{"formula": "cassiterite (stannic oxide)", "case": "defect pair of niobium on the tin site and indium on the tin site (NbSn–InSn), charge +1, spin 1/2, about Cs symmetry, nucleus: Sn with 6 O at 2.01 to 2.18 Å, 2.18 Å from the atom with the most spin", "xc": "HSE06", "remark": "the isotropic part lacks core polarization", "isotropic ¹¹⁹Sn hyperfine coupling constant A_iso [MHz]": 102, "¹¹⁹Sn dipolar hyperfine coupling T (A∥ = a_iso + 2T) [MHz]": 5.48}